Computed values

amorphous form of InGaZnO₄, O atom (bonded to 1 In, 1 Ga and 1 Zn; to 1 In, 1 Ga and 2 Zn without the defect; 1.72 Å from the defect) at interstitial H (charge +1; as a hydroxyl; nearest metals Zn at 2.2 Å, Zn at 2.4 Å, Zn at 2.7 Å, In at 2.7 Å and In at 2.9 Å)
functional: HSE06 on r²SCAN geometries
remark: such values missed their lab check; a learned potential made the glass
¹⁷O quadrupolar coupling constant C_Q: 3.08 MHz